Calculated properties

## WSTe, neutral S-site vacancy in a sheet, 36-atom cell
LDA results
IP: 5.23 eV

## (001) KHSe3 surface (P-1), 6.3 Å film
r²SCAN results
IP: 5.17 eV

## (110) SrFeO2Cl surface (C2/m), 10.8 Å film
HSE results
remark: not the ground state
IP: 5.70 eV

## (110) KAuC2 surface (P4/mmm), 14.9 Å film
rVV10 results
IP: 5.03 eV

## (11-20) TlNiGaF6 surface (P312), 10.4 Å film
r²SCAN results
IP: 6.94 eV

## CaZnPH (R-3m), (11-20) surface, 9.9 Å film
vdW-DF3-opt1 results
IP: 4.16 eV

## Ba2CdSb2 (Cmc21), (100) surface, 7.3 Å film
GGA-PBEsol results
IP: 3.56 eV

## Hg2InSe (C2/m), (010) surface, 10.2 Å film
HSEsol results
IP: 4.69 eV

## Bi2Sb2STe5 (Cm), two-dimensional crystal, 1 layer
PBE0@PBE results
IP: 5.61 eV

## (11-20) CsICl6 surface (R-3m), 10.0 Å film
r²SCAN results
IP: 7.50 eV

## (100) Rb2HgGeSe4 surface (I-4), 15.5 Å film
r²SCAN results
IP: 5.48 eV

## (100) Cs2SnBrI3 surface (Immm), 8.6 Å film
AM05 results
IP: 4.34 eV

## (001) LaCrF6 surface (Fm-3m), 12.6 Å film
PBEsol+U results
IP: 6.87 eV

## (001) Tl2HgBr4 surface (C2/m), 7.7 Å film
HSEsol results
IP: 6.42 eV

## (010) Cd2HgSeTe2 surface (Cmc21), 7.8 Å film
HSE results
IP: 5.80 eV

## (100) MgCu2GeSe4 surface (I-42m), 14.3 Å film
LDA results
IP: 6.01 eV